Task: estimate the DFT-r2SCAN result for the (100) surface of Mo2IrB2 (Pnnm) (ending in Mo over IrB2).
Answer: electron work function 4.6 eV

Task: estimate the DFT-r2SCAN result for a dilute V solute in Pd7Se2 (P21/c) (remark: it replaces Se).
Answer: ΔH_sol at saturation 0.79 eV and misfit volume ΔV -1.8 Å³ per solute atom